Formula & Symmetry & Case & Functional & Remark & n-FET subthreshold swing [mV per decade] & DIBL (n-type device) [mV/V] \\
\hline
rhombohedral GaAlSb₂ & No. 160 & carriers: electrons, level: amset-hse06, length: 16, thickness: 5, oxide: 1, gates: 2, supply: 0.7, off: -8 & HSE06 & with a gap too narrow to bar tunnelling & 67 & 47 \\